Crystal	Space group	System	Functional	Calculated minimum direct band gap [eV]
In₂GaAs₂Sb(100) surface	Imm2	8.6 Å film	vdW-DF2	0.840